Computed values

Calculations on La2Rh2Pd in P4/mbm with SevenNet-l3i5 (machine-learned potential) (remark: without LO-TO splitting) yield a highest zone-center phonon frequency of 153 cm⁻¹. With r2SCAN+D3(BJ)-ATM, we obtain for a S-for-Sb substitution (S_Sb) (site 5 of 6) in InGaSb₂ in Pm, monoclinic (1 out of 12) (remark: doubtful) a substitution energy of -0.48 eV. With PBEsol, we obtain for ScFeAl₂ in P4/mmm, tetragonal (remark: doubtful: it relaxed to a cell whose proportions differ from the given one's by over 8%) a lowest optical phonon at the zone centre (negative if imaginary) of 181.2 cm⁻¹. Calculations on a Mn-for-Cu substitution (Mn_Cu) (4-fold site) in α-Cu₃V₂O₈ in P1̄, triclinic (1 out of 6) with GAM (remark: doubtful: it includes the strain energy of another functional's geometry) yield a substitution energy of -3.14 eV. Calculations on the (0001) surface of Zn6InGa8 in R-3 (9.4 Å film) with PBEsol yield a surface energy of 0.60 J/m². Calculations on YbAu₃ in Pmmn, orthorhombic with r2SCAN-L (remark: doubtful) yield a density of states within about 0.2 eV of the Fermi level of 0.336 states/eV per atom. With PET-OMat-S (machine-learned potential), we obtain for a Hf-for-Th substitution (Hf_Th) in Th₂Fe₁₇H₃ in R3̄m, rhombohedral (1 out of 4) a substitution energy of 0.30 eV. Calculations on a sheet of InGa₂Te₃ in C2/m, monoclinic (layer number N = 1) with vdW-DF-cx (remark: doubtful: it includes the strain energy of another functional's geometry) yield a formation energy of -0.23 eV per atom. With PBEsol, we obtain for a (101)-oriented surface of Mn₈Co in I4/mmm, tetragonal (6.2 Å thick film) (remark: doubtful) a net magnetic moment of 0.34 μB per atom. With r2SCAN+rVV10, we obtain for TiAl₇ in Fm3̄m, cubic a density of states within about 0.4 eV of the Fermi level of 0.565 states/eV per atom. Calculations on a (100)-oriented surface of NaBeP in P4/nmm, tetragonal (5.6 Å thick film) with r2SCAN+D4 yield a surface energy of 0.74 J/m². Calculations on a neutral Ni vacancy in NiAl5 in I4/mcm (48-atom cell, Ni-rich) with TM yield a formation energy of 2.76 eV. With HSE06, we obtain for a Bi-for-Sn substitution (Bi_Sn) in Zr₅BSn₃ in P6₃/mcm, hexagonal (1 out of 12) a density of states within about 0.4 eV of the Fermi level of 0.490 states/eV per atom. Calculations on CoZnSb in F-43m with WC yield a density of states within about 0.4 eV of the Fermi level of 0.756 states/eV per atom. Calculations on a neutral In vacancy (next to 2 S and 2 Se) in CuIn5S4Se4 in P-42m (28-atom cell) with LDA (remark: doubtful: the moment doesn't fit the electron count, so bands are partly filled on this k-mesh) yield a net spin moment of the cell of 2.291 μB and a largest spin moment on one atom of 0.505 μB. With PBEsol, we obtain for Hf₅Si₃ in P3̄1m, trigonal a density of states within about 0.4 eV of the Fermi level of 0.478 states/eV per atom. Calculations on Sc₃Ir₆Al₂Ga₁₉ in P1, triclinic (dopants on mutually distant sites) with r2SCAN+SOC (remark: doubtful: it includes the strain energy of another functional's geometry) yield an interaction energy of the pair (negative for attraction) of -0.293 eV. With HSE06, we obtain for a (101̄1)-oriented surface of Sc₄HfAl₂ in R3̄m, rhombohedral (12.3 Å thick film) a calculated band gap of 0.00 eV. Calculations on HfSnS₄ in Pmc2₁, orthorhombic with HSE06+D3 yield a volume of 23.4 Å³ per atom. Calculations on CsRbPdS₂ in Imm2, orthorhombic with r2SCAN+SOC yield a formation energy of -1.07 eV per atom. Calculations on SbSe11Cl6 in P1 (middle pair) with rMS-RPBEl (remark: doubtful: it includes the strain energy of another functional's geometry) yield an interaction energy of the pair (negative for attraction) of 0.093 eV. Calculations on Mg substituting for Pb in pyrite-type PbO2 in Pa-3 (25% Mg) with r2SCAN yield a net spin moment of the cell of 2 μB and a largest spin moment on one atom of 0.340 μB. Calculations on a neutral Ba vacancy (V_Ba) in Ba₂Ta₅O₉ in P4/mmm, tetragonal (32-atom supercell) with r2SCAN yield a mean outward shift of the defect site's first shell of neighbours of 0.037 Å and a largest shift of a host atom of 0.130 Å. With PET-OMat-S (machine-learned potential), we obtain for a neutral Hf interstitial in Hf3Ti2Pt3 in P63/mcm (32-atom cell, from the pure elements) a formation energy of 2.85 eV.